Simulation summary

According to HSE06 hybrid DFT, an O vacancy with added F near the interface of amorphous Al2O3 on amorphous InGaZnO4 (2.4 Å into the amorphous InGaZnO4 from interface 1) (remark: one site in one model; a nearby site is lower; a lower state of another sort isn't counted; a lower structure may be missing; not checked against measurements) has a binding energy relative to interstitial F 6.3 Å into amorphous InGaZnO4, bound positive, Fermi level at the amorphous InGaZnO4 valence band edge of 2.12 eV.